DFT results

formula; method; remark; result
amorphous Al60Hf28Si12 oxynitride with 30% N; r2SCAN+rVV10; a learned potential made the glass; "harmonic heat capacity (100 K) 0.148 J/(g K); harmonic heat capacity (150 K) 0.243 J/(g K); harmonic heat capacity (200 K) 0.326 J/(g K); harmonic heat capacity (250 K) 0.393 J/(g K); harmonic heat capacity (300 K) 0.447 J/(g K); harmonic heat capacity (400 K) 0.520 J/(g K)"
amorphous (Hf0.7Te0.3)O2; r2SCAN+rVV10; a learned potential made the glass; "harmonic heat capacity (100 K) 0.131 J/(g K); harmonic heat capacity (150 K) 0.190 J/(g K); harmonic heat capacity (200 K) 0.235 J/(g K); harmonic heat capacity (250 K) 0.269 J/(g K); harmonic heat capacity (300 K) 0.294 J/(g K); harmonic heat capacity (400 K) 0.325 J/(g K)"
amorphous germanium-silicon-tellurium-selenium (49 at.% Ge, 8 at.% Si, 29 at.% Te and 14 at.% Se); r2SCAN+rVV10; a learned potential made the glass; "harmonic heat capacity (100 K) 0.201 J/(g K); harmonic heat capacity (150 K) 0.239 J/(g K); harmonic heat capacity (200 K) 0.258 J/(g K); harmonic heat capacity (250 K) 0.268 J/(g K); harmonic heat capacity (300 K) 0.274 J/(g K); harmonic heat capacity (400 K) 0.281 J/(g K)"
amorphous Zn20.6Ge11.5W6.1O61.8; r2SCAN+rVV10; a learned potential made the glass; "harmonic heat capacity (500 K) 0.513 J/(g K); harmonic heat capacity (600 K) 0.531 J/(g K)"
amorphous 55.1SiO2-36.8SrO-8.1Al2O3 (mol%); r2SCAN+rVV10; a learned potential made the glass; "harmonic heat capacity (500 K) 0.728 J/(g K); harmonic heat capacity (600 K) 0.765 J/(g K)"
amorphous Zn30.1In13.2Si2.3O54.4; r2SCAN+rVV10; a learned potential made the glass; "harmonic heat capacity (500 K) 0.514 J/(g K); harmonic heat capacity (600 K) 0.528 J/(g K)"
amorphous Zn69Sn24Al7 oxide; r2SCAN+rVV10; a learned potential made the glass; "harmonic heat capacity (100 K) 0.208 J/(g K); harmonic heat capacity (150 K) 0.300 J/(g K); harmonic heat capacity (200 K) 0.372 J/(g K); harmonic heat capacity (250 K) 0.424 J/(g K); harmonic heat capacity (300 K) 0.461 J/(g K); harmonic heat capacity (400 K) 0.509 J/(g K)"
amorphous Fe74B20P6; DFT-r2SCAN; a learned potential made the glass; "harmonic heat capacity (500 K) 0.517 J/(g K); harmonic heat capacity (600 K) 0.526 J/(g K)"
amorphous Ti13.4Zr9.9Y7.4Lu4.6O64.7; r2SCAN+rVV10; a learned potential made the glass; "harmonic heat capacity (500 K) 0.551 J/(g K); harmonic heat capacity (600 K) 0.569 J/(g K)"
amorphous arsenic-antimony-selenium (48 at.% As, 14 at.% Sb and 38 at.% Se); r2SCAN+rVV10; a learned potential made the glass; "harmonic heat capacity (100 K) 0.213 J/(g K); harmonic heat capacity (150 K) 0.253 J/(g K); harmonic heat capacity (200 K) 0.271 J/(g K); harmonic heat capacity (250 K) 0.281 J/(g K); harmonic heat capacity (300 K) 0.287 J/(g K); harmonic heat capacity (400 K) 0.293 J/(g K)"
amorphous La60Zr40 oxide; r2SCAN+rVV10; a learned potential made the glass; "harmonic heat capacity (100 K) 0.174 J/(g K); harmonic heat capacity (150 K) 0.254 J/(g K); harmonic heat capacity (200 K) 0.310 J/(g K); harmonic heat capacity (250 K) 0.348 J/(g K); harmonic heat capacity (300 K) 0.374 J/(g K); harmonic heat capacity (400 K) 0.406 J/(g K)"
amorphous Si29.3Ca13.8O26.2N30.8; r2SCAN+rVV10; a learned potential made the glass; "harmonic heat capacity (100 K) 0.240 J/(g K); harmonic heat capacity (150 K) 0.391 J/(g K); harmonic heat capacity (200 K) 0.517 J/(g K); harmonic heat capacity (250 K) 0.620 J/(g K); harmonic heat capacity (300 K) 0.705 J/(g K); harmonic heat capacity (400 K) 0.829 J/(g K)"